Relaxed structures from a DFT study of an O vacancy holding one H in amorphous In-Mg oxide (In:Mg = 5:1)

They can include metastable forms and reference structures, such as a clean host or a free molecule. Learned potentials proposed many of the starting structures, and made any amorphous part.

A periodic cell (HIn50Mg10O84, charge +1), relaxed in r2SCAN:
145
Lattice="12.3236 0 0 0 12.3236 0 0 0 12.3236" pbc="T T T"
O 4.42 5.554 0.053
O 6.422 7.465 0.192
O 8.838 1.735 0.419
O 11.248 6.485 0.422
In 1.058 6.635 0.403
In 6.493 5.355 0.599
O 9.361 8.745 0.615
O 10.767 11.454 0.622
O 3.204 2.866 0.765
O 11.962 3.376 1.17
In 11.779 0.88 1.364
O 1.992 10.195 1.447
O 4.057 0.321 1.474
O 6.375 3.379 1.508
O 8.7 5.334 1.62
In 12.021 9.775 1.621
Mg 5.968 11.851 1.6
O 4.052 7.794 1.7
O 1.748 5.411 1.924
O 8.282 11.678 1.917
O 1.375 1.311 2.072
In 9.895 7.128 2.103
O 0.664 7.848 2.093
Mg 6.041 7.993 2.136
In 1.708 3.332 2.284
In 3.804 5.77 2.349
O 6.206 10.005 2.289
In 4.697 2.251 2.413
O 5.925 5.958 2.65
In 8.535 9.775 2.574
In 8.516 1.269 2.735
O 0.091 11.473 2.74
In 2.344 11.897 2.699
In 10.917 3.754 2.946
In 2.542 8.676 2.853
O 6.364 1.001 2.995
O 10.686 1.462 3.04
O 7.984 7.761 2.994
O 10.552 9.004 3.065
O 3.607 3.872 3.271
In 7.401 4.603 3.325
O 10.88 5.853 3.489
Mg 0.684 6.162 3.563
O 8.98 3.248 3.669
O 0.459 3.876 3.944
O 3.526 10.459 3.919
O 2.876 6.81 4.141
H 5.382 8.407 4.246
In 5.63 10.386 4.266
In 11.749 0.115 4.424
O 1.162 8.966 4.484
O 7.772 9.899 4.611
O 4.137 1.622 4.677
O 6.158 3.551 4.742
O 8.395 0.751 4.909
O 1.525 12.217 4.885
O 8.184 5.661 5.137
In 7.945 7.848 5.119
In 11.462 9.114 5.066
In 6.251 1.44 5.202
Mg 4.067 3.688 5.199
O 10.629 10.955 5.343
In 4.522 7.189 5.407
In 9.547 2.413 5.623
In 10.36 5.915 5.639
O 0.268 6.197 5.631
In 2.234 10.344 5.716
O 6.077 11.692 5.838
O 11.435 1.506 5.916
O 9.925 7.907 6.026
In 8.61 11.166 6.023
In 2.623 1.193 6.113
In 0.568 4.102 6.064
Mg 1.599 7.534 6.197
O 10.759 4.028 6.3
O 4.682 5.301 6.291
O 2.433 3.27 6.406
O 3.389 8.676 6.446
In 6.809 4.683 6.451
O 6.389 7.446 6.452
O 7.829 2.73 6.788
O 0.496 9.172 6.845
O 3.107 11.682 7.161
O 5.145 1.761 7.376
O 8.198 9.604 7.526
In 5.143 11.974 7.734
O 9.466 12.142 7.657
In 11.47 0.725 7.841
O 2.468 6.736 7.943
O 1.313 1.26 7.962
O 9.485 5.772 8.1
Mg 9.366 7.936 8.163
In 6.411 8.645 8.157
In 8.173 1.32 8.314
O 0.435 4.265 8.334
Mg 4.343 5.71 8.268
Mg 10.729 4.186 8.431
O 6.319 4.753 8.492
Mg 2.031 3.026 8.576
In 3.374 8.627 8.607
O 10.257 2.238 8.655
O 5.023 10.052 8.656
In 12.262 9.353 8.79
O 6.907 12.043 8.89
O 12.219 11.502 9.033
In 5.448 2.871 9.101
Mg 8.784 10.791 9.144
O 3.622 4.14 9.176
In 2.102 12.006 9.166
In 1.188 5.961 9.33
O 4.787 7.331 9.443
O 7.67 7.624 9.36
O 1.958 9.837 9.439
In 7.977 5.546 9.548
O 10.226 9.264 9.476
O 12.11 7.391 9.59
O 4.042 0.154 9.974
O 7.693 2.37 10.004
O 9.651 12.185 10.422
O 2.02 2.445 10.595
In 5.681 11.166 10.602
O 10.714 3.951 10.69
In 9.785 1.994 10.764
O 7.653 10.258 10.881
O 9.265 6.67 10.989
O 5.019 2.599 11.104
In 11.717 11.589 11.073
O 1.397 5.078 11.239
In 10.878 8.023 11.203
In 3.414 4.06 11.326
O 1.652 11.915 11.344
O 7.665 4.542 11.41
In 7.922 8.293 11.401
In 0.287 3.261 11.45
O 2.322 7.727 11.468
O 4.377 9.765 11.514
O 11.689 1.376 11.583
In 4.427 7.642 11.705
In 2.24 9.868 11.691
O 12.28 9.531 11.762
In 3.224 1.053 11.861
In 6.893 2.304 12.008
O 6.518 0.139 12.126
In 9.731 5.011 12.164
In 8.641 11.747 12.201

A periodic cell (HIn50Mg10O84, charge +1), relaxed in HSE06:
145
Lattice="12.3236 0 0 0 12.3236 0 0 0 12.3236" pbc="T T T"
O 4.409 5.547 0.043
O 6.412 7.457 0.173
O 8.818 1.708 0.431
O 11.244 6.507 0.413
In 1.054 6.629 0.415
In 6.477 5.344 0.573
O 9.333 8.74 0.626
O 10.784 11.46 0.636
O 3.183 2.85 0.748
O 12.011 3.365 1.205
In 11.8 0.868 1.391
O 4.046 0.33 1.461
O 6.369 3.371 1.459
O 2 10.189 1.452
O 8.698 5.343 1.6
In 12.03 9.773 1.628
Mg 5.956 11.842 1.599
O 4.059 7.789 1.712
O 1.763 5.41 1.927
O 8.295 11.666 1.924
O 1.375 1.31 2.144
In 9.886 7.128 2.097
O 0.674 7.846 2.098
Mg 6.049 7.982 2.121
In 4.699 2.26 2.35
In 1.716 3.332 2.297
O 6.208 10.002 2.297
In 3.812 5.775 2.353
O 5.937 5.929 2.619
In 8.535 9.769 2.583
In 8.518 1.26 2.727
In 2.347 11.885 2.696
O 0.104 11.461 2.751
In 10.937 3.747 2.948
In 2.542 8.669 2.856
O 6.354 1.017 2.959
O 10.684 1.446 3.047
O 7.984 7.762 3.003
O 10.556 8.995 3.054
O 3.633 3.858 3.248
In 7.412 4.602 3.319
O 10.869 5.844 3.477
O 8.995 3.248 3.647
Mg 0.682 6.171 3.555
O 3.517 10.455 3.916
O 0.467 3.888 3.95
O 2.901 6.807 4.132
H 5.368 8.387 4.229
In 5.623 10.335 4.267
In 11.749 0.101 4.428
O 1.161 8.961 4.496
O 7.779 9.899 4.619
O 4.116 1.624 4.714
O 6.19 3.513 4.741
O 8.352 0.769 4.918
O 1.508 12.198 4.91
In 6.209 1.392 5.142
O 8.16 5.658 5.145
In 7.939 7.845 5.116
In 11.458 9.107 5.058
Mg 4.073 3.671 5.186
O 10.618 10.94 5.315
In 4.501 7.187 5.432
In 9.549 2.411 5.607
In 10.351 5.907 5.614
O 0.265 6.214 5.617
In 2.239 10.343 5.714
O 6.031 11.671 5.809
O 11.396 1.465 5.926
O 9.92 7.889 6.002
In 8.628 11.169 6.02
In 2.582 1.191 6.111
In 0.584 4.146 6.061
Mg 1.572 7.557 6.217
O 10.779 4.031 6.271
O 4.706 5.294 6.282
O 2.42 3.265 6.399
In 6.818 4.623 6.448
O 6.36 7.53 6.428
O 3.363 8.672 6.456
O 0.47 9.186 6.845
O 7.949 2.81 6.857
O 3.115 11.699 7.159
O 5.282 1.754 7.397
O 8.228 9.621 7.528
In 5.155 11.975 7.721
O 9.447 12.167 7.655
In 11.462 0.731 7.861
O 1.313 1.255 7.972
O 2.452 6.734 7.952
O 9.496 5.776 8.116
In 6.439 8.689 8.135
Mg 9.375 7.94 8.176
In 8.154 1.333 8.32
O 0.426 4.282 8.321
Mg 4.336 5.705 8.27
Mg 10.716 4.171 8.403
O 6.32 4.752 8.482
Mg 2.004 3.028 8.587
In 3.381 8.62 8.613
O 5.026 10.049 8.637
O 10.286 2.231 8.699
In 12.267 9.368 8.79
O 6.903 12.037 8.892
O 12.22 11.512 9.049
In 5.438 2.893 9.102
O 3.618 4.127 9.172
Mg 8.797 10.804 9.151
In 2.107 11.996 9.161
In 1.163 5.964 9.327
O 7.65 7.64 9.348
O 1.965 9.835 9.431
In 7.965 5.573 9.522
O 4.754 7.318 9.46
O 10.242 9.27 9.47
O 12.135 7.421 9.608
O 4.033 0.147 9.984
O 7.726 2.346 10.039
O 9.666 12.176 10.449
O 2.001 2.461 10.605
In 5.682 11.162 10.597
O 10.711 3.94 10.746
In 9.794 1.985 10.788
O 7.655 10.258 10.888
O 9.275 6.719 10.958
O 5.024 2.611 11.091
In 11.725 11.602 11.091
O 1.39 5.085 11.232
In 10.886 8.047 11.201
In 3.403 4.057 11.322
O 1.659 11.91 11.339
O 7.664 4.594 11.375
In 7.912 8.299 11.403
In 0.28 3.268 11.482
O 2.317 7.743 11.519
O 4.372 9.76 11.492
O 11.695 1.379 11.625
In 4.416 7.638 11.704
In 2.243 9.87 11.697
In 3.214 1.05 11.841
O 12.274 9.546 11.777
In 6.888 2.268 11.998
O 6.512 0.119 12.127
In 9.702 5.065 12.131
In 8.645 11.743 12.213

A periodic cell (HIn50Mg10O84, charge -1), relaxed in r2SCAN:
145
Lattice="12.3236 0 0 0 12.3236 0 0 0 12.3236" pbc="T T T"
O 4.273 5.569 0.025
O 6.398 7.404 0.154
O 8.879 1.664 0.442
In 6.286 5.239 0.446
O 11.277 6.495 0.359
In 1.079 6.621 0.402
O 9.35 8.719 0.603
O 10.783 11.442 0.641
O 3.36 2.867 0.784
O 12.042 3.311 1.142
In 11.818 0.877 1.319
O 6.436 3.351 1.461
O 2.029 10.2 1.48
O 4.118 0.283 1.633
O 1.543 1.219 1.685
O 9.151 5.077 1.732
O 4.059 7.755 1.738
In 12.094 9.808 1.678
Mg 6.028 11.795 1.752
O 1.741 5.358 1.904
O 8.263 11.614 1.933
In 10.038 7.121 2.096
O 0.678 7.843 2.075
Mg 6.062 7.902 2.133
In 1.718 3.27 2.232
In 3.776 5.767 2.392
In 4.766 2.251 2.455
O 5.966 5.856 2.494
O 6.23 9.903 2.458
In 8.533 9.698 2.562
In 8.635 1.219 2.708
O 0.152 11.572 2.734
In 10.846 3.853 2.805
In 2.404 11.869 2.786
O 8.062 7.639 2.919
In 2.558 8.662 2.885
O 6.486 1.072 2.998
O 10.784 1.48 3.01
O 10.582 9.037 3.063
In 7.477 4.571 3.226
O 3.587 3.863 3.275
O 11.027 5.918 3.526
Mg 0.768 6.082 3.604
O 9.004 3.182 3.678
O 0.421 3.765 3.874
O 3.605 10.403 3.987
O 2.699 6.809 4.166
O 1.099 9.239 4.338
In 11.832 0.163 4.45
In 5.692 10.122 4.518
O 7.939 9.795 4.632
O 4.252 1.672 4.681
O 6.183 3.644 4.711
O 8.605 0.699 4.847
O 1.65 12.291 4.881
O 8.332 5.573 5.017
In 7.988 7.724 5.059
In 11.482 9.115 5.08
In 6.386 1.518 5.151
Mg 4.071 3.737 5.194
In 4.684 7.275 5.182
O 10.786 11.002 5.461
In 9.575 2.41 5.618
In 10.454 5.909 5.64
O 0.329 6.04 5.691
In 2.27 10.294 5.733
O 6.298 11.829 5.787
O 11.553 1.584 5.939
In 0.506 3.886 6.013
O 9.973 7.888 6.029
In 8.693 11.167 6
In 2.83 1.169 6.197
O 4.632 5.39 6.234
Mg 1.72 7.337 6.212
O 10.716 4.013 6.346
H 5.678 9.557 6.348
O 2.431 3.235 6.388
In 6.796 4.866 6.382
O 3.358 8.564 6.439
O 6.76 7.099 6.633
O 7.741 2.607 6.713
O 0.562 9.025 6.802
O 3.179 11.589 7.189
O 4.882 1.629 7.44
O 8.272 9.659 7.544
In 5.272 11.826 7.616
O 9.488 12.157 7.666
In 11.509 0.696 7.836
O 1.385 1.2 7.989
O 2.459 6.686 7.993
In 6.436 8.708 7.973
O 9.471 5.769 8.123
Mg 9.341 7.94 8.148
Mg 4.291 5.704 8.218
In 8.193 1.329 8.323
O 0.405 4.178 8.365
O 6.301 4.682 8.431
Mg 10.704 4.176 8.454
O 10.286 2.215 8.637
Mg 2.01 2.985 8.573
In 3.399 8.594 8.586
In 12.306 9.319 8.734
O 5.047 10.052 8.797
O 6.879 12.103 8.93
In 5.351 2.85 9.023
O 12.252 11.461 9.009
O 3.562 4.117 9.128
Mg 8.808 10.789 9.156
In 2.178 11.993 9.229
In 1.145 5.904 9.311
O 7.595 7.701 9.342
O 1.992 9.819 9.437
In 7.887 5.617 9.489
O 4.741 7.265 9.47
O 10.267 9.276 9.453
O 12.125 7.386 9.586
O 7.83 2.339 10.07
O 3.975 0.202 10.282
O 9.67 12.137 10.436
O 2.019 2.41 10.658
O 10.711 3.951 10.665
In 5.637 11.192 10.662
In 9.823 1.96 10.765
O 9.271 6.738 10.91
O 7.646 10.277 10.905
O 5.214 2.895 11.044
In 11.7 11.529 11.056
O 1.393 5.065 11.228
In 10.888 8.057 11.186
In 3.398 4 11.289
In 0.267 3.267 11.411
O 7.691 4.641 11.391
In 7.885 8.298 11.389
O 1.558 11.844 11.369
O 11.708 1.35 11.527
O 2.31 7.732 11.479
O 4.373 9.758 11.603
In 4.414 7.638 11.659
In 2.235 9.841 11.715
O 12.287 9.517 11.803
In 6.921 2.214 12.003
In 2.99 0.971 12.127
In 9.71 5.079 12.07
O 6.511 0.107 12.213
In 8.654 11.711 12.224

A periodic cell (HIn50Mg10O84, charge -1), relaxed in HSE06:
145
Lattice="12.3236 0 0 0 12.3236 0 0 0 12.3236" pbc="T T T"
O 4.274 5.555 0.018
O 6.389 7.401 0.142
O 8.854 1.637 0.449
In 6.282 5.233 0.428
O 11.274 6.516 0.354
In 1.072 6.613 0.406
O 9.327 8.715 0.615
O 10.805 11.445 0.66
O 3.345 2.846 0.769
O 12.069 3.311 1.165
In 11.839 0.858 1.346
O 6.424 3.339 1.418
O 2.034 10.194 1.49
O 4.114 0.287 1.644
O 1.543 1.216 1.732
O 9.156 5.082 1.707
O 4.07 7.746 1.742
In 12.096 9.803 1.674
Mg 6.03 11.793 1.754
O 1.751 5.354 1.898
O 8.27 11.598 1.927
In 10.026 7.122 2.085
O 0.693 7.844 2.075
Mg 6.066 7.894 2.132
In 1.723 3.272 2.247
In 4.772 2.246 2.436
In 3.786 5.763 2.38
O 5.984 5.834 2.471
O 6.233 9.906 2.468
In 8.536 9.695 2.574
In 8.644 1.203 2.699
In 10.861 3.854 2.797
O 0.174 11.534 2.772
In 2.409 11.86 2.793
O 8.069 7.646 2.929
In 2.568 8.655 2.881
O 6.492 1.085 2.983
O 10.786 1.45 3.01
O 10.592 9.025 3.053
In 7.491 4.563 3.217
O 3.607 3.851 3.25
O 11.031 5.913 3.496
Mg 0.777 6.135 3.578
O 9.025 3.18 3.657
O 0.417 3.748 3.88
O 3.591 10.394 3.986
O 2.738 6.785 4.127
O 1.137 9.1 4.419
In 11.834 0.156 4.46
In 5.69 10.106 4.513
O 7.941 9.795 4.641
O 4.267 1.685 4.7
O 6.21 3.646 4.714
O 8.593 0.696 4.831
O 1.655 12.279 4.901
O 8.328 5.573 5.004
In 6.397 1.509 5.132
In 7.994 7.727 5.057
In 11.483 9.113 5.078
Mg 4.075 3.733 5.178
In 4.66 7.289 5.17
O 10.768 10.986 5.419
In 9.569 2.402 5.609
In 10.455 5.9 5.591
O 0.329 6.071 5.659
In 2.275 10.299 5.735
O 6.272 11.828 5.773
O 11.504 1.54 5.954
In 0.527 3.948 6.002
O 9.983 7.865 6.004
In 8.705 11.174 5.996
In 2.838 1.173 6.209
O 4.631 5.403 6.22
Mg 1.68 7.41 6.198
O 10.728 4.016 6.317
O 2.418 3.232 6.372
In 6.777 4.899 6.361
O 3.355 8.576 6.449
H 5.676 9.573 6.356
O 6.796 7.108 6.64
O 7.753 2.558 6.715
O 0.534 9.081 6.827
O 3.181 11.592 7.193
O 4.837 1.616 7.474
O 8.302 9.665 7.541
In 5.272 11.828 7.607
O 9.485 12.16 7.672
In 11.507 0.702 7.859
In 6.469 8.737 7.943
O 1.388 1.196 8.003
O 2.421 6.71 7.98
Mg 4.24 5.72 8.2
O 9.468 5.76 8.151
Mg 9.347 7.93 8.161
In 8.197 1.325 8.347
O 0.399 4.204 8.341
Mg 10.699 4.168 8.441
O 6.308 4.671 8.399
Mg 1.983 2.989 8.578
In 3.407 8.603 8.586
O 10.299 2.211 8.667
In 12.315 9.336 8.758
O 5.065 10.044 8.785
O 6.86 12.116 8.928
In 5.311 2.882 8.992
O 12.252 11.477 9.037
O 3.537 4.128 9.122
Mg 8.836 10.784 9.161
In 2.181 11.993 9.238
In 1.131 5.912 9.304
O 7.569 7.712 9.343
O 10.279 9.271 9.45
O 2.005 9.826 9.444
In 7.863 5.638 9.467
O 4.683 7.242 9.489
O 12.15 7.41 9.611
O 7.868 2.316 10.104
O 3.955 0.177 10.319
O 9.687 12.129 10.46
O 2.001 2.424 10.667
O 10.716 3.943 10.705
In 5.632 11.18 10.656
In 9.835 1.956 10.794
O 9.276 6.779 10.896
O 7.652 10.279 10.908
O 5.222 2.909 11.007
In 11.71 11.544 11.08
O 1.387 5.072 11.215
In 10.891 8.072 11.186
In 3.395 3.992 11.286
In 0.266 3.275 11.443
O 7.685 4.696 11.359
In 7.875 8.303 11.393
O 1.558 11.841 11.388
O 2.307 7.746 11.532
O 11.709 1.358 11.569
O 4.37 9.744 11.585
In 4.404 7.629 11.661
In 2.243 9.844 11.725
O 12.278 9.528 11.811
In 6.901 2.182 11.986
In 9.693 5.118 12.043
In 2.979 0.963 12.132
O 6.499 0.09 12.21
In 8.651 11.71 12.226

A periodic cell (HIn50Mg10O84, charge +1), relaxed in r2SCAN:
145
Lattice="12.3236 0 0 0 12.3236 0 0 0 12.3236" pbc="T T T"
O 4.254 5.613 0.098
O 6.401 7.37 0.097
O 8.865 1.692 0.444
O 11.294 6.48 0.403
In 1.09 6.612 0.396
In 6.298 5.235 0.45
O 9.363 8.715 0.631
O 10.782 11.428 0.66
O 3.326 2.877 0.794
O 12.012 3.335 1.157
H 4.308 8.982 1.2
In 11.787 0.873 1.338
O 6.409 3.389 1.511
O 2.025 10.188 1.46
O 4.101 0.281 1.618
In 12.059 9.804 1.633
O 1.502 1.218 1.705
O 4.193 8.125 1.664
Mg 6.042 11.822 1.735
O 9.102 5.098 1.77
O 1.762 5.378 1.924
O 8.276 11.643 1.939
In 10.018 7.114 2.113
O 0.698 7.846 2.073
Mg 6.215 7.906 2.076
In 1.684 3.271 2.248
In 3.811 5.67 2.353
O 6.264 9.917 2.362
In 4.741 2.226 2.473
O 5.917 5.938 2.517
In 8.578 9.736 2.577
In 8.601 1.236 2.739
In 10.835 3.847 2.848
O 0.159 11.5 2.786
In 2.374 11.883 2.77
In 2.503 8.693 2.914
O 6.457 1.065 3.004
O 10.749 1.456 3.025
O 8.068 7.665 2.95
O 10.603 9.025 3.07
O 3.561 3.809 3.294
In 7.444 4.569 3.251
O 11.015 5.922 3.542
Mg 0.745 6.157 3.582
O 8.992 3.19 3.711
O 0.409 3.757 3.89
O 3.012 6.847 3.953
O 3.497 10.412 3.957
In 5.633 10.037 4.403
In 11.784 0.154 4.457
O 1.147 8.872 4.543
O 7.92 9.809 4.619
O 4.235 1.627 4.712
O 6.165 3.618 4.717
O 8.488 0.704 4.901
O 1.593 12.27 4.916
O 8.282 5.613 5.055
In 8.022 7.774 5.105
In 11.462 9.128 5.093
In 6.342 1.442 5.181
Mg 4.074 3.717 5.205
In 4.677 7.36 5.284
O 10.71 10.989 5.424
In 10.453 5.907 5.643
In 9.54 2.413 5.652
O 0.38 6.082 5.653
In 2.215 10.336 5.747
O 6.165 11.641 5.787
O 11.478 1.55 5.947
In 0.54 3.946 6.017
In 8.634 11.147 6.025
O 9.986 7.882 6.067
In 2.777 1.172 6.206
O 4.624 5.42 6.194
O 10.742 4.018 6.33
Mg 1.591 7.501 6.269
O 2.445 3.246 6.405
In 6.781 4.833 6.387
O 3.356 8.633 6.441
O 6.587 7.231 6.542
O 7.717 2.62 6.742
O 0.52 9.177 6.878
O 3.144 11.614 7.223
O 4.938 1.667 7.446
O 8.183 9.597 7.554
In 5.224 11.869 7.655
O 9.454 12.115 7.685
In 11.48 0.69 7.843
O 1.352 1.223 7.992
O 2.431 6.742 7.986
O 9.478 5.748 8.122
In 6.416 8.588 8.135
Mg 4.253 5.703 8.168
Mg 9.363 7.908 8.187
In 8.172 1.309 8.33
O 0.414 4.2 8.349
Mg 10.719 4.161 8.442
O 6.301 4.728 8.432
O 10.255 2.209 8.634
Mg 2.01 2.998 8.581
In 3.348 8.64 8.561
O 5.042 10.015 8.698
In 12.268 9.359 8.81
O 6.862 12.073 8.942
In 5.384 2.886 9.049
O 12.232 11.492 9.046
O 3.558 4.149 9.148
Mg 8.768 10.77 9.166
In 2.143 12.029 9.247
In 1.142 5.91 9.312
O 4.779 7.3 9.357
O 7.647 7.6 9.39
In 7.953 5.518 9.533
O 10.223 9.259 9.493
O 1.982 9.844 9.475
O 12.12 7.391 9.583
O 7.782 2.356 10.045
O 3.978 0.185 10.276
O 9.641 12.14 10.449
O 2.016 2.406 10.658
O 10.71 3.942 10.667
In 5.641 11.197 10.668
In 9.796 1.967 10.761
O 7.618 10.251 10.916
O 9.295 6.681 10.968
O 5.225 2.98 11.075
In 11.682 11.549 11.077
O 1.389 5.06 11.231
In 10.898 8.014 11.204
In 3.38 4.011 11.309
In 0.26 3.253 11.424
O 7.72 4.582 11.442
In 7.939 8.281 11.402
O 1.553 11.849 11.389
In 4.463 7.587 11.48
O 2.357 7.712 11.48
O 11.679 1.354 11.553
O 4.399 9.716 11.616
In 2.226 9.832 11.697
O 12.284 9.504 11.779
In 6.923 2.248 12.017
In 2.976 0.974 12.129
In 9.749 5.029 12.134
O 6.508 0.133 12.204
In 8.63 11.727 12.227

A periodic cell (HIn50Mg10O84, charge +1), relaxed in HSE06:
145
Lattice="12.3236 0 0 0 12.3236 0 0 0 12.3236" pbc="T T T"
O 4.254 5.606 0.09
O 6.389 7.371 0.085
In 6.291 5.231 0.432
O 11.295 6.504 0.399
In 1.089 6.606 0.408
O 8.842 1.67 0.452
O 9.332 8.708 0.643
O 10.804 11.429 0.672
O 3.321 2.862 0.784
O 12.043 3.339 1.179
H 4.31 8.971 1.191
In 11.808 0.856 1.358
O 6.405 3.385 1.475
O 2.03 10.188 1.465
O 4.098 0.288 1.632
In 12.071 9.806 1.642
O 1.509 1.217 1.732
O 9.107 5.105 1.749
O 4.199 8.133 1.681
Mg 6.044 11.821 1.738
O 1.774 5.378 1.931
O 8.286 11.628 1.93
In 10.008 7.117 2.105
O 0.716 7.848 2.08
Mg 6.22 7.904 2.072
In 1.692 3.272 2.262
In 3.822 5.672 2.351
O 6.269 9.923 2.38
In 4.75 2.226 2.454
O 5.93 5.921 2.492
In 8.578 9.732 2.586
In 8.616 1.221 2.724
In 10.851 3.843 2.842
O 0.175 11.49 2.806
In 2.377 11.877 2.777
In 2.511 8.7 2.92
O 6.468 1.081 2.986
O 10.754 1.434 3.023
O 8.07 7.67 2.962
O 10.608 9.016 3.058
In 7.457 4.561 3.236
O 3.581 3.802 3.274
O 11.018 5.914 3.517
Mg 0.746 6.203 3.561
O 9.01 3.187 3.692
O 0.404 3.727 3.896
O 3.038 6.857 3.934
O 3.489 10.413 3.962
In 5.636 10.028 4.407
In 11.792 0.149 4.467
O 1.143 8.873 4.548
O 7.935 9.81 4.63
O 4.26 1.645 4.738
O 6.189 3.629 4.716
O 8.49 0.692 4.875
O 1.601 12.278 4.931
O 8.277 5.615 5.048
In 8.025 7.778 5.105
In 11.46 9.122 5.085
In 6.362 1.433 5.151
Mg 4.079 3.711 5.192
In 4.66 7.384 5.287
O 10.711 10.975 5.401
In 9.528 2.4 5.642
In 10.45 5.893 5.601
O 0.38 6.094 5.628
In 2.212 10.34 5.744
O 6.15 11.647 5.775
O 11.43 1.508 5.964
In 0.551 3.982 6.004
O 9.994 7.856 6.044
In 8.657 11.149 6.023
In 2.792 1.176 6.222
O 4.615 5.435 6.183
O 10.745 4.016 6.306
Mg 1.566 7.518 6.284
O 2.43 3.243 6.391
In 6.757 4.866 6.363
O 3.329 8.63 6.446
O 6.595 7.236 6.538
O 7.713 2.554 6.736
O 0.503 9.191 6.878
O 3.141 11.609 7.224
O 4.861 1.65 7.497
O 8.201 9.595 7.555
In 5.223 11.869 7.64
O 9.444 12.116 7.693
In 11.477 0.693 7.865
O 1.356 1.218 8.011
O 2.403 6.754 7.997
O 9.476 5.736 8.146
In 6.436 8.599 8.118
Mg 4.21 5.717 8.154
Mg 9.367 7.895 8.203
O 0.407 4.219 8.334
In 8.173 1.302 8.356
Mg 10.714 4.149 8.429
O 6.311 4.707 8.399
Mg 1.988 3 8.586
In 3.351 8.648 8.556
O 10.267 2.203 8.661
O 5.053 10.005 8.666
In 12.276 9.369 8.81
O 6.832 12.089 8.945
In 5.336 2.913 9.025
O 3.536 4.163 9.149
O 12.229 11.496 9.063
Mg 8.792 10.76 9.17
In 1.123 5.91 9.317
In 2.148 12.025 9.254
O 4.751 7.297 9.355
O 7.628 7.6 9.391
In 7.934 5.529 9.515
O 10.24 9.253 9.482
O 1.988 9.844 9.477
O 12.145 7.414 9.602
O 7.825 2.333 10.082
O 3.956 0.16 10.319
O 9.656 12.13 10.47
O 2.003 2.42 10.673
O 10.715 3.933 10.708
In 5.638 11.194 10.663
In 9.81 1.961 10.789
O 7.621 10.25 10.913
O 5.238 3 11.046
O 9.306 6.722 10.952
In 11.692 11.557 11.095
O 1.386 5.066 11.23
In 10.907 8.031 11.202
In 3.378 4.003 11.312
O 7.716 4.634 11.415
In 7.93 8.284 11.406
O 1.55 11.843 11.397
In 0.259 3.259 11.455
In 4.457 7.582 11.47
O 2.361 7.723 11.531
O 11.682 1.358 11.589
O 4.398 9.704 11.595
In 2.231 9.832 11.704
O 12.279 9.51 11.796
In 6.909 2.224 12.004
In 2.962 0.966 12.139
In 9.735 5.072 12.109
O 6.501 0.119 12.202
In 8.626 11.725 12.226
